[OFR2] half-Heusler TiCoSb (space group F-43m): net magnetic moment μ = 0.00 μB/atom